r2SCAN meta-GGA run on Ta2Nb2WC5 in R-3m, -2% biaxial strain in the (0001) plane finished: strain-induced change in total energy = 17.50 meV per atom, mean biaxial stress (tension positive) = -12.82 GPa
PBEsol+U run on MgCuO2 in #187, +2% biaxial strain in the (0001) plane, other dimensions held (remark: doubtful) finished: strain-induced change in total energy = 7.532 meV per atom
PET-MAD-S 1.6 (machine-learned potential) run on ordered In0.5Ga0.5Se in #23, +2% biaxial strain in the (001) plane finished: strain-induced change in total energy = 4.220 meV per atom, mean biaxial stress (tension positive) = 1.236 GPa
PET-OMat-S (machine-learned potential) run on Ta3AlC2 MAX phase, -1.2% biaxial strain in the (10-10) plane finished: strain-induced change in total energy = 5.370 meV per atom, mean biaxial stress (tension positive) = -5.388 GPa
PET-OMat-S (machine-learned potential) run on RhCo2Ni in #25, +2.4% uniaxial strain along [010] finished: strain-induced change in total energy = 5.742 meV per atom, σ_uniaxial (tensile > 0) = 6.531 GPa
PET-OMat-S (machine-learned potential) run on rock-salt CdTe in #225, -0.75% uniaxial strain along [110] finished: strain-induced change in total energy = 0.242 meV per atom, σ_uniaxial (tensile > 0) = -0.358 GPa
DFT-LDA run on Ge2SSe, sheet, +4% uniaxial strain along a shortest lattice vector finished: strain-induced change in total energy = 7.022 meV per atom, uniaxial stress (tension positive) = 1.515 N/m
SevenNet-0 (machine-learned potential) run on beta-Li3VO4, -1.6% uniaxial strain along [010] finished: strain-induced change in total energy = 0.638 meV per atom, σ_uniaxial (tensile > 0) = -1.131 GPa
PET-OMat-S+D3(BJ) (machine-learned potential) run on MoSe2, two-dimensional crystal, +0.75% biaxial strain in its plane finished: strain-induced change in total energy = 1.442 meV per atom, average in-plane stress (tensile positive) = 0.979 N/m
Tersoff (force field) run on wurtzite ZnO in P63mc, -1.5% biaxial strain in the (0001) plane finished: strain-induced change in total energy = 3.743 meV per atom, mean biaxial stress (tension positive) = -3.441 GPa
DFT (PBE) run on Heusler TiFe2Sn, -0.5% biaxial strain in the (001) plane finished: strain-induced change in total energy = 0.844 meV per atom, mean biaxial stress (tension positive) = -1.859 GPa
DFT (PBE) run on B6AlSb7 in Cm, +2.4% uniaxial strain along [100] finished: strain-induced change in total energy = 4.960 meV per atom, σ_uniaxial (tensile > 0) = 3.374 GPa
PET-OMat-S (machine-learned potential) run on CoZnSiO4 in Imma, -1% biaxial strain in the (100) plane finished: strain-induced change in total energy = 2.180 meV per atom, mean biaxial stress (tension positive) = -3.556 GPa
MACE-MPA-0 (machine-learned potential) run on HfZr2NbO8 in Pmm2, -1% biaxial strain in the (001) plane finished: strain-induced change in total energy = 3.905 meV per atom, mean biaxial stress (tension positive) = -5.543 GPa
DFT (PBE) run on LaAgOS in #156, +2.25% shear strain between [1-100] and [0001] finished: strain-induced change in total energy = 0.323 meV per atom, shear stress = 0.203 GPa
DFT (PBEsol) run on Zn2HfSnO6 in #146, -2% biaxial strain in the (0001) plane finished: strain-induced change in total energy = 9.722 meV per atom
RPBE run on vacancy-ordered double perovskite K2SnBr6 in #225, -1.5% biaxial strain in the (110) plane, other dimensions held finished: strain-induced change in total energy = 1.572 meV per atom, mean biaxial stress (tension positive) = -0.472 GPa
DFT (PBEsol) run on KLi4NbO5 in P-1, -1.5% biaxial strain in the (001) plane finished: strain-induced change in total energy = 3.535 meV per atom, mean biaxial stress (tension positive) = -3.119 GPa
MACE-MPA-0 (machine-learned potential) run on RbCl in Pm-3m, -1.2% biaxial strain in the (110) plane finished: strain-induced change in total energy = 0.878 meV per atom, mean biaxial stress (tension positive) = -0.384 GPa
CHGNet 0.3.0 (machine-learned potential) run on V2MoReS8, two-dimensional crystal, +4.5% uniaxial strain in its plane, at right angles to a shortest lattice vector finished: strain-induced change in total energy = 7.160 meV per atom, uniaxial stress (tension positive) = 1.249 N/m
SevenNet-0 (machine-learned potential) run on Sb2Se3, two-dimensional crystal, -1% biaxial strain in its plane finished: strain-induced change in total energy = 0.652 meV per atom, average in-plane stress (tensile positive) = -0.222 N/m
PET-OMat-S (machine-learned potential) run on PbSnSSe in #25, -1.5% uniaxial strain along [001] finished: strain-induced change in total energy = 0.570 meV per atom, σ_uniaxial (tensile > 0) = -0.452 GPa
SevenNet-0 (machine-learned potential) run on Ga3PAs2 in #156, -0.75% biaxial strain in the (0001) plane finished: strain-induced change in total energy = 0.933 meV per atom, mean biaxial stress (tension positive) = -0.886 GPa
PET-OMat-S (machine-learned potential) run on calcite-type MnCO3, -0.5% uniaxial strain along [11-20] finished: strain-induced change in total energy = 0.137 meV per atom, σ_uniaxial (tensile > 0) = -0.822 GPa
vdW-DF-C09 run on LiBiPb2O6 in #146, -1% biaxial strain in the (0001) plane finished: strain-induced change in total energy = 1.542 meV per atom, mean biaxial stress (tension positive) = -1.742 GPa
PET-OMat-S (machine-learned potential) run on HfCo6Ge6 in #191, -2.4% biaxial strain in the (0001) plane finished: strain-induced change in total energy = 17.84 meV per atom, mean biaxial stress (tension positive) = -9.573 GPa
DFT (PBEsol) run on hexagonal LiO, +1% uniaxial strain along [11-20], other dimensions held finished: strain-induced change in total energy = 0.206 meV per atom, σ_uniaxial (tensile > 0) = 1.687 GPa
DFT (PBEsol) run on LiInHf2O6 in #146, -2% uniaxial strain along [0001] finished: strain-induced change in total energy = 2.537 meV per atom, σ_uniaxial (tensile > 0) = -3.084 GPa
MACE-MPA-0 (machine-learned potential) run on ordered Sc0.4In0.4Ga0.2N in #160, -0.5% biaxial strain in the (0001) plane finished: strain-induced change in total energy = 0.754 meV per atom, mean biaxial stress (tension positive) = -2.079 GPa
PET-OMat-S (machine-learned potential) run on KAlMo2O8 in P-3m1, +1.2% biaxial strain in the (0001) plane finished: strain-induced change in total energy = 2.292 meV per atom, mean biaxial stress (tension positive) = 1.832 GPa
PET-OMAD-S (machine-learned potential) run on TaNb5C2N4 in C2/m, +0.8% biaxial strain in the (010) plane finished: strain-induced change in total energy = 2.212 meV per atom, mean biaxial stress (tension positive) = 3.984 GPa
MACE-MPA-0 (machine-learned potential) run on smithsonite (ZnCO3) in #167, +1.6% biaxial strain in the (0001) plane, other dimensions held finished: strain-induced change in total energy = 4.716 meV per atom, mean biaxial stress (tension positive) = 4.624 GPa